Simulation summary

formula	symmetry	theory	high-frequency dielectric constant ε$_{∞}$	ionic dielectric constant ε$_{ion}$	refractive index n	double refraction	electronic zero-frequency reflectivity R(0)	optical polarizability [Å³ per formula unit]
monoclinic Ti$_{3}$Zn$_{2}$MgO$_{8}$	#12	r²SCAN+U and HSE06	5.28	23.3	2.30	0.588	0.155	21.4
monoclinic HgAg$_{2}$GeSeS$_{3}$	#8	r²SCAN	8.50	6.30	2.92	0.132	0.239	32.6